formula; case; method; remark; result
C interstitial near the SiO2/4H-SiC(11-20) interface; 1.3 Å into the amorphous SiO2 from interface 2, bonded to 1 C + 1 H + 1 O + 1 Si at charge +2, bonded to 1 O + 2 Si at charge -2; TASK; "one site in one model; a metastable level in HSE06; the defect moves or rebonds away from this site; the same calculation in HSE06 missed its lab check"; transition level above valence band of 4H-SiC (+2/+1) 0.60 eV
C dangling bond (backed by three Si) with added OH near the interface of Al2O3 on 4H-SiC(0001); 1.0 Å inside 4H-SiC from interface 2, Al2O3/4H-SiC on the (000-1) C face; r2SCAN meta-GGA; "one site in one model; one charge is only metastable; a lower structure may be missing; includes a wider rearrangement of the stack; involves a charge that breaks a bond of the interface's own; the carrier is trapped on other atoms nearby; its depth differs with its charge; the same calculation in HSE06 missed its lab check"; transition level above valence band of 4H-SiC (-1/-2) -0.23 eV